Relaxed structures from a DFT study of the aqueous cleavage of the Zr-O bond of Zr(OH)3-OZr(OH)3 (a cluster model of ZrO2) by HF; 6 further explicit waters

They can include metastable forms and fragments. Learned potentials proposed many of the starting structures.

The reactants' complex (1 F, 19 H, 13 O and 2 Zr atoms, singlet), relaxed in B3LYP-D4 in a continuum of water:
35
pbc="F F F"
O 1.184 -2.304 -1.898
Zr 1.755 -1.286 -0.247
O 2.579 0.325 -1.169
O 3.375 -2.291 0.327
O -0.018 -0.119 -0.029
Zr -2.02 -0.467 -0.694
O -2.026 -2.115 0.537
O -3.946 -0.159 -1.059
O -1.412 -1.355 -2.371
F 0.033 1.321 2.163
O -2.362 0.849 1.243
O 0.891 2.47 -1.581
O 0.835 3.526 0.979
O -1.608 1.62 -1.58
O 2.015 -0.337 1.876
O 0.463 -2.832 0.905
H 1.126 -3.27 -1.937
H 3.52 0.444 -1.357
H 3.906 -2.397 1.127
H -2.751 -2.751 0.61
H -4.687 0.43 -0.871
H -0.503 -1.732 -2.358
H 0.031 0.524 0.718
H -1.527 1.112 1.719
H -2.878 1.661 1.121
H 1.513 1.707 -1.48
H 0.9 2.908 -0.695
H 0.145 4.197 1.093
H 0.509 2.731 1.477
H -2.038 1.867 -2.412
H -0.648 1.93 -1.632
H 2.217 -0.914 2.628
H 1.299 0.294 2.166
H 0.654 -2.956 1.847
H -0.526 -2.633 0.832

The products' complex (1 F, 19 H, 13 O and 2 Zr atoms, singlet), relaxed in B3LYP-D4 in a continuum of water:
35
pbc="F F F"
O -0.029 0.229 -3.441
Zr 1.19 -0.087 -1.88
O 2.294 1.617 -1.993
O 0.183 -2.024 -1.268
O -0.511 0.827 -0.743
Zr -1.297 -1.065 2.174
O -0.679 0.895 1.955
O -1.528 -2.405 0.626
O 0.711 -1.561 2.076
F -3.183 -0.433 1.629
O -1.767 -1.639 4.014
O -3.113 0.256 -1.003
O 1.402 3.724 -0.525
O 1.996 -0.236 0.213
O 1.81 2.029 1.649
O 2.505 -1.322 -2.724
H -0.887 0.676 -3.454
H 3.234 1.639 -1.759
H -0.5 -2.167 -0.526
H -1.312 1.594 2.181
H 0.688 -2.845 -1.352
H 1.005 -2.481 2.141
H -2.416 -2.503 0.25
H -1.46 0.61 -0.954
H -2.204 -2.458 4.29
H -0.484 0.939 0.245
H -3.29 -0.538 -1.53
H 1.517 -0.822 0.883
H 1.674 2.986 -1.132
H 2.076 0.637 0.689
H 0.449 3.826 -0.67
H 0.911 1.69 1.875
H 1.648 2.71 0.955
H 2.618 -2.276 -2.823
H -3.251 -0.021 -0.069

An intermediate (1 F, 19 H, 13 O and 2 Zr atoms, singlet), relaxed in B3LYP-D4 in a continuum of water:
35
pbc="F F F"
O 0.769 1.693 -2.847
Zr 0.17 -0.122 -2.253
O -1.92 0.559 -1.598
O -0.551 -2.099 -1.329
O 0.518 0.397 -0.187
Zr 1.264 -0.604 1.569
O 2.329 -2.016 0.05
O 3.04 0.359 1.524
O 0.409 0.642 2.935
F 1.856 -2.02 2.878
O -0.446 -1.836 1.219
O -0.296 2.973 0.261
O -2.631 -0.254 0.786
O 1.949 -1.147 -2.391
O -1.82 1.927 2.287
O -0.738 -0.651 -3.951
H 1.167 2.384 -2.3
H -2.645 0.378 -2.214
H -1.431 -2.391 -1.608
H 2.247 -1.717 -0.912
H -0.553 -2.085 -0.308
H 0.943 1.173 3.543
H 3.879 0.216 1.068
H -1.885 -0.869 1.009
H -0.555 -2.654 1.726
H -0.9 2.775 1.015
H 0.271 1.341 -0.01
H 2.738 -0.705 -2.737
H -2.23 0.258 -0.682
H 2.012 -2.932 0.066
H -2.479 0.529 1.364
H -1.011 1.459 2.645
H -2.255 2.346 3.044
H -1.62 -0.832 -4.3
H 0.404 3.525 0.639

An intermediate (1 F, 19 H, 13 O and 2 Zr atoms, singlet), relaxed in B3LYP-D4 in a continuum of water:
35
pbc="F F F"
O 0.464 1.505 -2.992
Zr -0.013 -0.25 -2.124
O -2.179 0.311 -1.558
O -0.642 -2.296 -1.147
O 0.274 0.345 -0.193
Zr 0.9 -0.389 1.546
O 2.439 -1.467 0.248
O 2.625 1.195 1.545
O -0.009 0.913 2.819
F 2.022 -1.33 2.963
O -0.526 -1.882 1.456
O 1.44 2.805 -0.267
O -2.889 -0.507 0.838
O 1.828 -1.207 -2.249
O -2.49 1.781 2.323
O -0.917 -1.034 -3.773
H 0.862 2.224 -2.477
H -2.87 0.046 -2.185
H -1.488 -2.668 -1.436
H 2.281 -1.433 -0.756
H -0.662 -2.267 -0.147
H 0.354 1.195 3.67
H 3.484 0.877 1.225
H -2.109 -1.044 1.115
H -0.57 -2.612 2.091
H 0.876 3.502 0.102
H 0.87 1.992 -0.298
H 2.54 -0.818 -2.777
H -2.485 0.005 -0.645
H 2.779 -2.344 0.478
H -2.826 0.316 1.382
H -2.426 2.548 1.735
H -1.547 1.531 2.527
H -1.75 -1.477 -3.975
H 2.36 1.935 0.936

An intermediate (1 F, 19 H, 13 O and 2 Zr atoms, singlet), relaxed in B3LYP-D4 in a continuum of water:
35
pbc="F F F"
O -0.158 2.026 -2.712
Zr -0.19 0.148 -1.981
O -2.442 0.247 -1.529
O -0.549 -2.066 -1.21
O -0.008 0.51 -0.009
Zr 0.653 -0.266 1.676
O 2.194 -1.371 0.339
O 2.293 1.345 1.597
O -0.393 0.857 3.015
F 1.851 -1.141 3.085
O -0.628 -1.882 1.449
O 3.199 1.72 -0.858
O -3.084 -0.753 0.811
O 1.856 -0.309 -2.032
O -2.943 1.472 2.439
O -0.68 -0.757 -3.738
H -0.065 2.828 -2.179
H -3.043 -0.11 -2.201
H -1.304 -2.536 -1.592
H 3.119 -1.372 0.626
H -0.635 -2.137 -0.218
H -0.167 0.952 3.951
H 3.052 1.272 2.197
H -2.258 -1.22 1.085
H -0.595 -2.666 2.015
H 2.882 2.553 -1.238
H 2.732 1.006 -1.369
H 2.255 -0.717 -2.814
H -2.727 -0.147 -0.641
H 2.178 -1.036 -0.611
H -3.114 0.045 1.394
H -2.937 2.281 1.904
H -1.989 1.314 2.679
H -1.02 -1.619 -4.01
H 2.664 1.528 0.68

An intermediate (1 F, 19 H, 13 O and 2 Zr atoms, singlet), relaxed in B3LYP-D4 in a continuum of water:
35
pbc="F F F"
O -0.048 2.284 -2.244
Zr -0.593 0.047 -1.923
O -2.564 0.441 -1.529
O -0.626 -1.97 -1.506
O -0.014 0.582 -0.094
Zr 1.132 0.004 1.396
O 2.761 -0.399 0.203
O 1.583 1.926 1.928
O -0.848 -0.119 2.563
F 1.81 -0.889 3.109
O 0.519 -2.182 0.88
O 1.437 3.46 -0.331
O -3.057 0.433 1.131
O 1.729 -0.196 -2.222
O -1.18 -2.825 2.997
O -0.628 0.029 -3.956
H 0.267 2.595 -3.106
H -1.031 -1.028 2.895
H -0.44 -2.661 -2.157
H 2.036 -0.892 -2.822
H 0.522 2.718 -1.547
H -1.651 0.127 2.021
H 2.178 2.193 2.643
H -3.439 1.295 1.354
H -0.103 -2.569 1.534
H 2.347 3.607 -0.629
H 0.066 -2.207 -0.015
H 2.208 -0.329 -1.348
H -3.296 0.343 -2.154
H 3.357 -1.146 0.35
H -2.912 0.459 0.145
H -2.069 -3.191 2.866
H -0.817 -3.3 3.761
H -0.159 0.437 -4.695
H 1.523 2.924 0.502

An intermediate (1 F, 19 H, 13 O and 2 Zr atoms, singlet), relaxed in B3LYP-D4 in a continuum of water:
35
pbc="F F F"
O -0.36 1.762 -2.554
Zr -0.563 -0.123 -1.93
O -2.507 0.091 -1.091
O -0.642 -1.991 -0.681
O 0.154 0.798 0.213
Zr 1.576 -0.289 1.888
O 2.884 -0.047 0.052
O 1.299 -2.145 1.028
O -0.137 -0.259 2.91
F 2.212 1.644 2.157
O 2.869 -0.945 3.265
O 1.537 3.049 -0.04
O -2.23 1.03 1.374
O 1.476 -0.609 -1.991
O -3.221 -2.136 0.197
O -1.11 -0.967 -3.64
H 0.027 2.536 -2.123
H -3.133 0.598 -1.629
H -1.506 -2.216 -0.258
H 3.284 0.827 -0.082
H 0.093 -2.109 0.006
H -0.98 0.105 2.586
H 2.02 -2.587 0.556
H -0.69 1.031 0.695
H 3.413 -0.396 3.848
H 1.047 3.871 0.111
H 0.591 1.678 0.009
H 1.733 -1.488 -2.308
H -2.522 0.72 0.47
H 2.367 -0.271 -0.814
H -2.601 1.917 1.495
H -3.753 -2.738 -0.344
H -3.162 -1.29 -0.324
H -1.39 -1.859 -3.881
H 1.925 2.811 0.83

The products' complex (1 F, 19 H, 13 O and 2 Zr atoms, singlet), relaxed in B3LYP-D4 in a continuum of water:
35
pbc="F F F"
O 0.565 -0.369 -4.463
Zr 1.408 -0.058 -2.665
O 2.024 1.83 -2.967
O 0.777 -2.041 -1.766
O -0.721 0.428 -2.076
Zr -1.425 -1.14 1.405
O -1.482 0.74 0.373
O -1.268 -2.37 -0.244
O 0.644 -0.89 1.389
F -3.455 -1.108 1.255
O -1.437 -2.529 2.866
O 0.017 2.394 3.316
O 0.419 2.56 0.616
O 1.721 0.447 -0.508
O -1.647 0.312 3.205
O 3.145 -1.011 -2.975
H -0.325 -0.155 -4.772
H 2.428 2.432 -2.328
H -0.043 -2.174 -1.171
H -2.338 1.193 0.37
H 1.462 -2.648 -1.448
H 1.244 -1.417 1.934
H 0.847 2.156 3.758
H -1.445 0.022 -2.576
H -1.566 -2.513 3.823
H -1.039 0.536 -1.113
H -2.042 -2.723 -0.706
H 1.34 -0.155 0.226
H -0.36 1.936 0.5
H 1.438 1.349 -0.226
H 0.185 3.375 0.148
H -1.021 1.092 3.265
H -1.656 -0.099 4.083
H 3.347 -1.953 -2.897
H 0.261 2.55 2.37
